Computed values

crystal & space group & system & functional & remark & result \\
\hline
Nb2CuRh & C2/m & - & hybrid DFT (HSE06) & - & formation energy per atom -0.2 eV per atom \\
TiTaNb$_2$Ge$_2$ & P4mm & - & PET-OMAD-S (machine-learned potential) & - & atomic volume 17 Å3/atom \\
V4AuC2P & P-6m2 & - & PET-OMat-S (machine-learned potential) & - & Voigt–Reuss–Hill shear modulus 89.33 GPa; VRH Young's modulus 231.3 GPa; elastic stiffness c11 306.4 GPa; elastic stiffness c12 103.0 GPa; elastic stiffness c13 145.2 GPa; elastic stiffness c33 294.9 GPa \\
CsPbBr$_3$ & I4/mcm & +0.8% isotropic strain within the (110) plane & revTPSS & - & calculated direct gap E$_g$,dir 1.987 eV \\
Cd$_3$Hg$_3$Se$_2$Te$_4$ & Cm & uniaxially strained by +2.4% along [010] & r2SCAN+rVV10 & - & calculated electronic band gap 0.2 eV \\
In2ZrF6 & P-3m1 & -3.6% biaxial strain in the (0001) plane & rVV10 & without LO-TO splitting & top zone-centre optical mode 551 1/cm \\
V$_2$MoRu & Fm$\bar{3}$m & - & optB86b-vdW & - & frequency of the lowest Γ-point optical mode (negative values denote imaginary frequencies) 195.1 1/cm \\
GdIr$_3$Pt$_2$ & P6/mmm & - & DFT (r2SCAN) & - & calculated electronic band gap 0.0 eV \\
SrMgPt2Sn & I-4m2 & - & hybrid DFT (HSE06) & - & calculated electronic band gap 0.0 eV \\
Al4HfTiO10 & Amm2 & - & SevenNet-l3i5 (machine-learned potential) & - & max. Γ phonon freq. (computed cell) 847.6 1/cm \\
GdScCu$_2$O$_2$Te$_2$ & P4mm & - & TASK & - & maximum local spin moment 6.748 Bohr magnetons \\
PbPdPt$_2$O$_6$ & Cmmm & - & DFT (PBEsol) & - & frequency of the lowest Γ-point optical mode (negative values denote imaginary frequencies) 75.70 1/cm \\